At the r2SCAN+rVV10 level, the reaction Ta-O-H* + GaMe3 → Ta-O-GaMe2* + CH4 (next cycle's ligand exchange; following O-H* + TaCl5 → O-TaCl4* + HCl and then O-TaCl4* + H2O → O-TaCl3(OH)* + HCl and then O-TaCl3(OH)* + H2O → O-TaCl2(OH)2* + HCl and then O-TaCl2(OH)2* + H2O → O-TaCl(OH)3* + HCl and then O-TaCl(OH)3* + H2O → O-Ta(OH)4* + HCl; the grafted Ta is bonded to one O and one OH of the surface) on α-cristobalite SiO2(101) with a single-silanol density of 4.9 nm⁻² (A_cell = 1.63 nm²) shows a ΔZPE of adsorption prior to reaction of 0.05 eV. At the r2SCAN+rVV10 level, the reaction SiH2Cl2(g) → SiHCl2* + H* (dissociative adsorption; SiHCl2 goes to the Sn atom and H to the Ge atom) at the two atoms of one dimer (bare Ge and bare Sn) on Ge(001)-(2×1):H surface, apart from the reacting sites (in-plane supercell area 2.56 nm²) shows a zero-point vibrational energy (ZPVE) correction to the adsorption energy of the reactant before it reacts of 0.01 eV. According to r2SCAN+rVV10, the reaction SiH4 → SiH3* + H* (dissociative adsorption) on pristine Co(0001) surface (in-plane supercell area 0.84 nm²) has a zero-point vibrational energy (ZPVE) correction to the adsorption energy of the reactant before it reacts of -0.05 eV and a difference in zero-point energy between the product and the separated reactants (product minus reactants) of -0.03 eV. According to r2SCAN+rVV10, the etch step H(g) → H (on the site's neighbour Si), with none of the surface's bonds parted (the first reaction of H• near the Ge-Si back bond of (*Si)GeH2(OH)) on Si(111), with one H on each top Si atom (1.15 nm² cell) has a zero-point vibrational energy (ZPVE) correction to the pre-reaction adsorption energy of 0.02 eV and a ΔE_ZPE for forming the product from the separated reactants of 0.15 eV. At the r2SCAN+rVV10 level, the reaction Cl(g) + H* → HCl(g) (abstraction by a radical) at a surface C atom on diamond(110) covered with H (in-plane supercell area 1.07 nm²) (remark: the surface has already gained unpaired spins) shows a zero-point vibrational energy (ZPVE) correction to the adsorption energy of the reactant before it reacts of 0.01 eV. According to r2SCAN+rVV10, the reaction O-H* + InMe2(dmp) → O-InMe(dmp)* + CH4 (first ligand exchange; dmp = 3-dimethylaminopropyl) on amorphous InGaZnO4 surface with 6.9 OH groups per square nanometer (A_cell = 1.16 nm²) (remark: a bond of the adsorbed molecule has already changed; includes a rearrangement of the surface; one patch of a glass that a learned potential made) has a ΔZPE of adsorption prior to reaction of 0.01 eV. At the r2SCAN+rVV10 level, the reaction O-H* + Ga2Cl6 → O-Ga2Cl5* + HCl (first ligand exchange) on hydroxylated α-Al2O3(0001), with 15.3 bridging OH per nm² (1.37 nm² cell) (remark: a bond of the adsorbed molecule has already changed) shows a zero-point vibrational energy (ZPVE) correction to the adsorption energy of the reactant before it reacts of 0.02 eV. At the r2SCAN+rVV10 level, the ligand transfer O* + PF5 → O-PF4* + F*, which hands F to a top Mg atom (originally bonded to 5 O) on bare (100) facet of MgO (1.41 nm² slab cell) shows a ΔZPE_ads (before reaction) of 0.05 eV. At the r2SCAN+rVV10 level, the reaction Si2Cl6 → SiCl3* + SiCl3* (dissociative adsorption; SiCl3 = trichlorosilyl) on Mo(110)-(2×1)-O surface (0.5 ML, threefold hollow sites) (in-plane supercell area 1.12 nm²) shows a zero-point vibrational energy (ZPVE) correction to the adsorption energy of the reactant before it reacts of 0.01 eV.